{"compound": "C2Hf4Si", "space_group": "Cmcm", "method": "r²SCAN+SOC", "electronic DOS in a window of about ±0.4 eV centered on the Fermi energy [states/eV per atom]": 0.369}
{"compound": "Sc3SiSe2", "space_group": "C2/c", "system": "neutral H interstitial, 36-atom cell", "method": "HSE06", "electronic DOS in a window of about ±0.4 eV centered on the Fermi energy [states/eV per atom]": 0.264}
{"compound": "Mg2VI6 (magnesium vanadium iodide)", "space_group": "C2/m", "method": "EV93", "magnetic moment per atom [μB per atom]": 0.3}
{"compound": "Mg3RuPd2In3", "space_group": "P-62m", "method": "r2SCAN", "ΔHf [eV per atom]": -0.4}
{"compound": "AuCuInSn3", "space_group": "P3m1", "system": "Ga substituting for Sn (site 4 of 6), 1 in 18", "method": "optPBE-vdW", "remark": "doubtful: it includes the strain energy of another functional's geometry", "ΔE_sub [eV]": 0.0}
{"compound": "Ge2LuO7Y", "space_group": "C2", "method": "rSCAN", "remark": "doubtful: it includes the strain energy of another functional's geometry", "ΔHf [eV per atom]": -2.9}
{"compound": "K3Cl2I", "space_group": "P-3m1", "method": "r2SCAN", "ΔHf [eV per atom]": -2.1}
{"compound": "Ba3Sn2O7", "space_group": "P2/m", "system": "K substituting for Ba (8-fold site), 1 in 6", "method": "PBEsol+D3(BJ)", "total spin magnetic moment of the cell [μB]": 0.997, "max. atomic spin moment ms [μB]": 0.199}
{"compound": "Mg-Ag-Sn compound MgAg2Sn", "space_group": "P4/mmm", "system": "neutral antisite tin on the silver sublattice (Sn(Ag)), 32-atom cell, μi = μi(pure element)", "method": "r²SCAN+SOC", "remark": "doubtful: it includes the strain energy of another functional's geometry", "formation energy [eV]": 0.8}
{"compound": "CsTlK2S2 (cesium thallium potassium sulfide)", "space_group": "Pmn21", "method": "SCAN", "photon energy at which the absorption coefficient reaches 10 μm⁻¹ [eV]": 2.574, "reflectance at 589 nm [%]": 19.48, "n at 589 nm": 2.580, "imaginary part of the refractive index at 589 nm": 0.001, "n at 193 nm": 1.429, "imaginary part of the refractive index at 193 nm": 0.852}
{"compound": "Fe-Rh-Co compound FeRhCo2", "space_group": "I-4m2", "system": "manganese atom occupying a rhodium lattice site (Mn(Rh)), sublattice concentration 1/8", "method": "SevenNet-l3i5 (machine-learned potential)", "ΔE_sub [eV]": -0.7}
{"compound": "CaRh2Ge2", "space_group": "I4/mmm", "system": "neutral Ge vacancy, 25-atom cell", "method": "HSE06", "electronic DOS in a window of about ±0.4 eV centered on the Fermi energy [states/eV per atom]": 0.330}
{"compound": "Br2ClCs3(10-10) surface", "space_group": "P-3m1", "system": "17.4 Å slab", "method": "HISS", "theoretical direct band gap [eV]": 5.041}
{"compound": "Rh2NiAl4", "space_group": "R-3m", "system": "(11-20) surface, 10.3 Å film", "method": "HSEsol", "remark": "doubtful: it includes the strain energy of another functional's geometry", "specific surface energy [J m⁻²]": 2.0}
{"compound": "stannite copper cadmium tin selenide", "system": "scandium atom occupying a tin lattice site (Sc(Sn)), sublattice concentration 1/4", "method": "OFR2", "remark": "doubtful: it includes the strain energy of another functional's geometry", "ΔE_sub [eV]": -2.5}
{"compound": "ClCuI", "space_group": "C2/m", "system": "2D slab, 1-layer", "method": "LDA", "WF [eV]": 5.9}
{"compound": "KAuC2 (potassium gold carbide)", "space_group": "P4/mmm", "method": "HSE06", "theoretical direct band gap [eV]": 3.025}
{"compound": "SrCaAg", "space_group": "C2/m", "system": "(001) surface, 21.7 Å film", "method": "r²SCAN+SOC", "theoretical electronic band gap [eV]": 0.0}
{"compound": "Cd4CuIn2NaS8", "space_group": "Amm2", "method": "LDA", "remark": "doubtful: it includes the strain energy of another functional's geometry", "ΔHf [eV per atom]": -0.7}
{"compound": "Ni3Ge (nickel germanide)", "space_group": "I4/mmm", "measured": "Ni3Ge (Pm-3m): formation enthalpy -117 kJ/mol, or -0.303 eV/atom", "method": "rev-vdW-DF2", "remark": "doubtful: it includes the strain energy of another functional's geometry", "ΔHf [eV per atom]": -0.3}
{"compound": "BaPdP (barium palladium phosphide)", "system": "thin (11-20)-oriented layer, thickness: approx. 8 Å, indexing: ordered cell, substitution: Sr for outermost Ba", "method": "r2SCAN", "WF [eV]": 3.5}
{"compound": "Ti-Ni-Cu-Al compound Ti2Ni2CuAl5", "space_group": "P4/mbm", "system": "(100) slab, 13.0 Å slab", "method": "HSE06", "theoretical electronic band gap [eV]": 0.0}
{"compound": "diarsenic trioxide", "space_group": "C2", "system": "tin atom occupying an arsenic lattice site (Sn(As)), sublattice concentration 1/12", "method": "SevenNet-l3i5 (machine-learned potential)", "remark": "doubtful: it includes the strain energy of another functional's geometry", "ΔE_sub [eV]": 0.3}
{"compound": "CsNa2H3 (cesium sodium hydride)", "space_group": "Immm", "system": "(010) slab, 9.5 Å slab", "method": "HSEsol", "theoretical electronic band gap [eV]": 3.9}